rhombohedral diyttrium carbide (10-14) on cubic lanthanum hafnate (110) was studied in r2SCAN+rVV10 (remark: this method failed a lab check: work of separation), where its work of separation equals 1.37 J/m².
iridium(111) on dititanium nitride (110) (anti-rutile structure) was studied in r2SCAN+rVV10 (remark: this method failed its lab check), where its work of separation equals 4.55 J/m² and its work of adhesion (at most twice the metal's surface energy) equals 4.55 J/m².
P63/mmc Cr2AlC(10-10) on Cmc21 SrBi2Ta2O9(110) was studied in r2SCAN+rVV10 (remark: this method failed a lab check: work of separation), where its work of separation equals 1.35 J/m².
hexagonal gallium nitride (11-20) on hexagonal calcium monophosphide (10-10) was studied in r2SCAN+rVV10, where its work of separation equals 1.61 J/m², its shortest distance across equals 2.32 Å and its interface dipole equals 1.64 eV.
Within r2SCAN+rVV10, rock-salt thorium monoselenide (100) on tetragonal iron platinum (001) is found to have a work of separation of 3.14 J/m², a shortest distance across of 2.69 Å and a contact potential of -2.62 eV.
Within r2SCAN+rVV10, hexagonal chromium aluminum carbide (0001) on cubic yttrium dihydride (111) is found to have a work of separation of 2.84 J/m², a shortest distance across of 1.72 Å and a contact potential of 1.83 eV.
Within r2SCAN+rVV10, tin(100) on N-terminated Ti3AlN(001) (antiperovskite structure) (remark: this method failed its lab check) is found to have a work of separation of 1.96 J/m², a work of adhesion (at most twice the metal's surface energy) of 1.19 J/m² and a contact angle of 0 degrees.
Within r2SCAN+rVV10, C49 zirconium disilicide (001) on tetragonal Si3Ge(112) [diamond structure (110)] (remark: this method failed a lab check: work of separation) is found to have a work of separation of 1.95 J/m².
cubic zinc gallate (110) on zinc-blende aluminum antimonide (110) was studied in r2SCAN+rVV10, where its work of separation equals 1.51 J/m², its shortest distance across equals 1.79 Å and its interface dipole equals 0.02 eV.
Within r2SCAN+rVV10, magnesium(0001) on strontium fluoride (110) (fluorite structure) (remark: this method failed a lab check: a work of adhesion's change between two substrates) is found to have a work of separation of 0.40 J/m², a work of adhesion (at most twice the metal's surface energy) of 0.40 J/m² and a contact angle of 113 degrees.
Within r2SCAN+rVV10, copper(111) on vanadium disilicide (11−21) (C40 structure) is found to have a work of separation of 3.31 J/m², a work of adhesion (at most twice the metal's surface energy) of 3.31 J/m², a contact angle of 38 degrees and a spacing of 1.81 Å.
1T'-MoTe2(001) on tetragonal TaMoN(001) was studied in r2SCAN+rVV10, where its work of separation equals 1.17 J/m², its shortest distance across equals 2.86 Å and its contact potential equals 1.92 eV.
molybdenum(110) on MoN-terminated molybdenum mononitride (11−20) (δ-MoN structure) was studied in r2SCAN+rVV10, where its work of separation equals 4.55 J/m², its work of adhesion (at most twice the metal's surface energy) equals 4.55 J/m², its contact angle equals 70 degrees and its spacing equals 1.78 Å.
hcp lutetium(10-10) on hexagonal tungsten carbide (10-10) was studied in r2SCAN+rVV10, where its work of separation equals 4.28 J/m², its shortest distance across equals 2.36 Å and its contact potential equals -1.82 eV.
Within r2SCAN+rVV10, monoclinic tantalum trisulfide (10-1) on hexagonal cadmium sulfide (11-20) (remark: this method failed a lab check: work of separation) is found to have a work of separation of 0.29 J/m².
Within r2SCAN+rVV10, palladium(111) on carbon(110) (diamond structure) (remark: this method failed its lab check) is found to have a work of separation of 4.26 J/m², a work of adhesion (at most twice the metal's surface energy) of 3.78 J/m² and a contact angle of 0 degrees. In the lab, Pd on C (graphite) shows a work of adhesion of 2.5 J/m² (1833 K, liquid metal, contact angle).
tetragonal FeNi(001) on hafnium oxide (010) [Pbca] was studied in r2SCAN+rVV10 (remark: this method failed a lab check: work of separation), where its work of separation equals 2.31 J/m².
iron(110) on calcium zirconate (001) (orthorhombic perovskite structure) was studied in r2SCAN+rVV10 (remark: this method failed a lab check: a work of adhesion's change between two substrates), where its work of separation equals 1.73 J/m², its work of adhesion (at most twice the metal's surface energy) equals 1.73 J/m² and its contact angle equals 113 degrees.
Within r2SCAN+rVV10, orthorhombic Ir2Si(001) on trigonal titanium ditelluride (0001) is found to have a work of separation of 1.12 J/m², a shortest distance across of 2.60 Å and a contact potential of 0.21 eV.
Within r2SCAN+rVV10, antimony(0001) on SrO-terminated strontium titanate (001) (cubic perovskite structure) (remark: this method failed a lab check: a work of adhesion's change between two substrates) is found to have a work of separation of 0.36 J/m² and a work of adhesion (at most twice the metal's surface energy) of 0.36 J/m².
cubic lead sulfide (100) on cubic strontium titanate (100) was studied in r2SCAN+rVV10, where its work of separation equals 0.62 J/m², its shortest distance across equals 2.62 Å and its interface dipole equals -0.06 eV.
cubic magnesium aluminate (110) on mullite-type Bi2Al4O9(100) was studied in r2SCAN+rVV10, where its work of separation equals 1.29 J/m², its shortest distance across equals 1.76 Å and its interface dipole equals 0.84 eV.
Within r2SCAN+rVV10, Sc(0001) on IrO2(100) (rutile structure) (remark: the interface didn't stay intact; this method failed its lab check) is found to have a work of separation of 11.53 J/m², a work of adhesion (at most twice the metal's surface energy) of 3.00 J/m² and a contact angle of 0 degrees.
Within r2SCAN+rVV10, rhombohedral B13C2(01-12) on tetragonal titanium hydride (101) is found to have a work of separation of 2.97 J/m², a shortest distance across of 1.21 Å and a contact potential of 0.84 eV.